According to optB88-vdW//rev-vdW-DF2, atomic F adsorbed on Al-terminated D023-ZrAl3(110) (remark: the same calculation in rev-vdW-DF2 missed its lab check on binding energies) has a harmonic free energy of adsorption at 10 Pa (200 °C) of -4.75 eV, a harmonic free energy of adsorption at 10 Pa (300 °C) of -4.54 eV and a harmonic free energy of adsorption at 10 Pa (400 °C) of -4.33 eV.
According to r2SCAN+rVV10//rev-vdW-DF2, the HCN adsorbate on the Al/Ru-terminated RuAl(110) facet (remark: the same calculation in rev-vdW-DF2 missed its lab check on binding energies; the slab's lower magnetic state isn't used) has a harmonic free energy of adsorption at 10 Pa (200 °C) of -1.32 eV, a harmonic free energy of adsorption at 10 Pa (300 °C) of -1.06 eV and a harmonic free energy of adsorption at 10 Pa (400 °C) of -0.81 eV.
According to optB88-vdW//rev-vdW-DF2, F adatom on Al-terminated Ni2Al3(10-11) (remark: the same calculation in rev-vdW-DF2 missed its lab check on binding energies) has a harmonic free energy of adsorption at 10 Pa (200 °C) of -4.99 eV, a harmonic free energy of adsorption at 10 Pa (300 °C) of -4.78 eV and a harmonic free energy of adsorption at 10 Pa (400 °C) of -4.57 eV.
At the optB88-vdW//rev-vdW-DF2 level, Mo(C6H6)2 on Mo(111) (remark: the same calculation in rev-vdW-DF2 missed its lab check on binding energies) shows a harmonic free energy of adsorption at 10 Pa (200 °C) of -0.19 eV and a harmonic free energy of adsorption at 10 Pa (300 °C) of 0.07 eV.